LuInC3N6 (R3c) | r2SCAN | orientationally averaged electronic relative permittivity εr,∞: 3.695 | long-wavelength refractive index n∞ averaged over polarisation directions: 1.922 | optical birefringence (extraordinary minus ordinary): 0.538
K4SnGeSe2Te2 (Pm) | r2SCAN | mean first-shell distance ⟨R⟩ for the Ge site: 2.399 Å
MgHgZn2Se4 (P-4m2), -4.5% biaxial strain in the (001) plane | PBEsol | V/N: 24 Å^3/atom
magnesium boronitride (Mg3BN3) (P4/mmm), -1% uniaxial strain along [001] | PET-OMAD-S (machine-learned potential) | lowest optical-branch frequency at the BZ center (negative for an imaginary mode): 157.7 cm⁻¹
BaSrCuO2Se (I4/mmm), +1.5% biaxial strain in the (001) plane | r2SCAN | lowest optical-branch frequency at the BZ center (negative for an imaginary mode): 81.39 cm⁻¹
Cd3Hg3Se2Te4 (Cm) | PET-OMAD-S (machine-learned potential) | V/N: 32 Å^3/atom
Na2Al2STeSe2 (C2) | vdW-DF-cx | direction-averaged hole mass mh (harmonic mean): 1.462 m0
BiSbTe2I2 (Pm) | RS-DDH | calculated direct gap Eg,dir: 1.486 eV